Computed values

We ran HSE06 on r²SCAN geometries on an O atom (bonded to 1 In, 1 Ga and 1 Zn; 3.03 Å from the defect) at an O vacancy holding two H (charge +2; as one H on metal and a hydroxyl; the missing O was bonded to 1 In, 1 Ga and 2 Zn; nearest metals Ga at 1.9 Å, Zn at 2.1 Å, Zn at 2.5 Å, In at 2.6 Å and Ga at 3.5 Å) in amorphous InGaZnO4 (cooled at 3 K/ps) (remark: such values missed their lab check; a learned potential made the glass; includes a lasting rearrangement of the glass) and found that its ¹⁷O quadrupolar coupling constant C_Q is 5.83 MHz.